First-principles data

hexagonal Sb2Te, applied [11-20]–[1-100] shear of +4.5%; HSE06+D3(BJ); density of states N(E) averaged over approximately EF ± 0.2 eV: 0.091 states/eV per atom; ΔE vs. the undeformed cell: 6.819 meV per atom; tangential stress: 1.665 GPa
Hg2Au2La in I4/mmm; WC; density of states N(E) averaged over approximately EF ± 0.2 eV: 0.509 states/eV per atom
NiAs-type ScTe in P6_3/mmc, -2.4% [11-20] uniaxial strain, lateral dimensions fixed; MS1; density of states N(E) averaged over approximately EF ± 0.2 eV: 0.716 states/eV per atom; ΔE vs. the undeformed cell: 5.027 meV per atom; uniaxial stress σ (positive in tension): -2.201 GPa
Zr8Sc in P6/mmm; DFT (LDA); density of states N(E) averaged over approximately EF ± 0.2 eV: 0.771 states/eV per atom
WZnAl2 in I4/mmm; DFT (LDA); density of states N(E) averaged over approximately EF ± 0.2 eV: 0.086 states/eV per atom
Nb3Sb in Pm-3n; TPSS; density of states N(E) averaged over approximately EF ± 0.2 eV: 0.543 states/eV per atom
Zn2PdY3 in P4/mmm; hybrid DFT (HSE06); density of states N(E) averaged over approximately EF ± 0.2 eV: 0.490 states/eV per atom
CuIr4Ti in F-43m; DFT (PBEsol); density of states N(E) averaged over approximately EF ± 0.2 eV: 1.177 states/eV per atom; Voigt–Reuss–Hill shear modulus: 70.27 GPa; E_VRH: 193.4 GPa; C11: 302.7 GPa; C12: 239.8 GPa; C44: 119.3 GPa
Sn2AuNi3 in P6/mmm; r²SCAN+rVV10 (remark: doubtful); density of states N(E) averaged over approximately EF ± 0.2 eV: 0.580 states/eV per atom
Zn6NiMn in Fm-3m; MS-B86bl (remark: not the ground state); density of states N(E) averaged over approximately EF ± 0.2 eV: 0.461 states/eV per atom; spin polarisation of the electronic states near the Fermi level: -17.19 %; largest local magnetic moment (spin contribution): 2.929 μ_B
Ir2PuSi2 in P4/nmm, +2.25% uniaxial deformation along [110]; DFT (PBEsol) (remark: not the ground state); density of states N(E) averaged over approximately EF ± 0.2 eV: 2.119 states/eV per atom; spin polarisation of the electronic states near the Fermi level: 76.96 %; largest local magnetic moment (spin contribution): 4.768 μ_B; ΔE vs. the undeformed cell: 4.580 meV per atom; uniaxial stress σ (positive in tension): 3.782 GPa
Ga4Mn2Hf in Immm; DFT (PBEsol); density of states N(E) averaged over approximately EF ± 0.2 eV: 0.492 states/eV per atom; spin polarisation of the electronic states near the Fermi level: 2.39 %; largest local magnetic moment (spin contribution): 2.821 μ_B